According to r2SCAN+rVV10, averaged at 300 K, monoclinic Br3 I1 Nb2 S4 [#8] has a mean hole mass of 0.83 mₑ.
At the r2SCAN+rVV10, averaged at 300 K level, monoclinic Ag₃Hg₂Ga₃Se₈ (silver mercury gallium selenide) [#3] shows a mean hole mass of 1.24 mₑ.
At the a calculation of effective masses (r2SCAN on HSE06's structure, without spin-orbit coupling) level, double perovskite Ba₂YSbO₆ shows a mean hole mass of 2.18 mₑ, a density-of-states mass of the electrons of 0.43 mₑ, an electron mass in the lightest direction of 0.44 mₑ, an electron mass in the heaviest direction of 0.44 mₑ, an electrons' distance to the next band at their edge of 0.41 eV and a density-of-states mass of the holes of 7.17 mₑ.
According to a calculation of effective masses (r2SCAN on HSE06+D3's structure, without spin-orbit coupling), orthorhombic PbSnI₄ (lead tin iodide) [#25] has a mean hole mass of 0.54 mₑ, a density-of-states mass of the electrons of 0.75 mₑ, an electron mass in the lightest direction of 0.08 mₑ, an electron mass in the heaviest direction of 7.42 mₑ, an electrons' distance to the next band at their edge of 0.31 eV and a density-of-states mass of the holes of 0.89 mₑ.
According to a calculation of effective masses (r2SCAN on HSE06's structure, without spin-orbit coupling), TlAlO2 [R32] has a mean hole mass of 1.41 mₑ, a density-of-states mass of the electrons of 2.96 mₑ, an electron mass in the lightest direction of 0.44 mₑ, an electron mass in the heaviest direction of 3.85 mₑ, an electrons' distance to the next band at their edge of 1.59 eV and a density-of-states mass of the holes of 1.60 mₑ.
At the PBE, averaged at 300 K level, rhombohedral Ba1 O8 Te2 Tl2 [#166] shows a mean hole mass of 4.65 mₑ.
At the r2SCAN+rVV10, averaged at 300 K level, trigonal Li₂CaS₂ (lithium calcium sulfide) [#164] shows a mean hole mass of 1.04 mₑ.
According to a calculation of effective masses (r2SCAN on HSE06's structure, without spin-orbit coupling), rhombohedral MgZnSn₂O₆ (magnesium zinc tin oxide) [#146] has a mean hole mass of 3.20 mₑ, a density-of-states mass of the electrons of 0.27 mₑ, an electron mass in the lightest direction of 0.28 mₑ, an electron mass in the heaviest direction of 0.28 mₑ, an electrons' distance to the next band at their edge of 4.24 eV and a density-of-states mass of the holes of 4.96 mₑ.
At the r2SCAN+rVV10, averaged at 300 K level, rhombohedral Mg4 Sb2 Sr1 Te2 [#166] shows a mean hole mass of 0.97 mₑ.
According to r2SCAN+rVV10, averaged at 300 K, tetragonal ordered In₀.₂₅Al₀.₇₅Sb [#121] has a mean hole mass of 0.38 mₑ.
At the r2SCAN, averaged at 300 K level, orthorhombic calcium scandate [#62] shows a mean hole mass of 2.23 mₑ.
At the r2SCAN, averaged at 300 K level, monoclinic Sc₃Ga₅O₁₂ (scandium gallium oxide) [#6] shows a mean hole mass of 5.26 mₑ.
At the r2SCAN+D4, averaged at 300 K level, orthorhombic As1 Hf1 I1 [#59] shows a mean hole mass of 0.24 mₑ.
At the r2SCAN+rVV10, averaged at 300 K level, tetragonal BeIn₂Te₄ (beryllium indium telluride) [#121] shows a mean hole mass of 0.54 mₑ.
At the PBE, averaged at 300 K level, tetragonal CuAu₂TaSe₄ (copper gold tantalum selenide) [#111] shows a mean hole mass of 0.56 mₑ.
According to r2SCAN+rVV10, averaged at 300 K, cubic Br8 Ge1 Li6 [#225] has a mean hole mass of 1.73 mₑ.